Computed values

When B2 AgSc is calculated with rev-vdW-DF2 (remark: doubtful), the average electron speed at the Fermi level is 4.417 10⁵ m/s.
We ran PBE on PdPtAsI (space group P3m1) (remark: doubtful) and found that its average electron speed at the Fermi level is 3.368 10⁵ m/s.
When BaSnCSe (space group R3m) (at 2 GPa) is calculated with optB88-vdW, the average electron speed at the Fermi level is 2.100 10⁵ m/s.
We ran PBEsol on L12 Cu₃Pt (remark: doubtful) and found that its average electron speed at the Fermi level is 5.909 10⁵ m/s.
When ZnCuPt₂ (space group No. 225) is calculated with WC, the average electron speed at the Fermi level is 9.734 10⁵ m/s.
We ran PBE on NiPt₂Re (space group No. 123) (remark: doubtful) and found that its average electron speed at the Fermi level is 2.932 10⁵ m/s.
When AuCu3-type In₃Y (space group No. 221) is calculated with PBEsol (remark: doubtful), the average electron speed at the Fermi level is 6.496 10⁵ m/s.
We ran PBE+D3(BJ) on Zn₂SbBr (space group No. 156) (remark: doubtful) and found that its average electron speed at the Fermi level is 3.815 10⁵ m/s.
When ZnCoO₂ (space group No. 156) (biaxially strained by +0.75% in the (0001) plane) is calculated with PBE (remark: not the ground state), the average electron speed at the Fermi level is 1.030 10⁵ m/s, the max. atomic spin moment ms is 2.390 Bohr magnetons, the E(ε) − E(0) is 0.514 meV per atom and the avg. in-plane stress (+ = tension) is 1.460 GPa.
We ran PBEsol on PtPdSeTe (space group No. 25) and found that its average electron speed at the Fermi level is 3.949 10⁵ m/s.
When β-Ga is calculated with WC (remark: doubtful), the average electron speed at the Fermi level is 13.81 10⁵ m/s.
We ran PBEsol on delafossite CoPtO₂ and found that its average electron speed at the Fermi level is 6.618 10⁵ m/s.
We ran PBEsol on gamma′-Co₃Ti and found that its average electron speed at the Fermi level is 2.291 10⁵ m/s and its max. atomic spin moment ms is 0.987 Bohr magnetons.
When TaNbP2 (space group P-6m2) (+2.25% biaxial strain in the (0001) plane, other dimensions held) is calculated with PBEsol, the average electron speed at the Fermi level is 3.635 10⁵ m/s, the E(ε) − E(0) is 18.93 meV per atom and the avg. in-plane stress (+ = tension) is 8.521 GPa.
We ran PBE on Mn₃Pt (space group No. 221) (remark: doubtful) and found that its average electron speed at the Fermi level is 3.481 10⁵ m/s.
When PtLi₂ (space group No. 191) is calculated with LDA, the average electron speed at the Fermi level is 8.154 10⁵ m/s, the Voigt–Reuss–Hill shear modulus is 34.37 GPa, the Young's modulus (Voigt–Reuss–Hill average) is 90.09 GPa, the C11 is 111.0 GPa, the C12 is 40.63 GPa and the C13 is 47.75 GPa.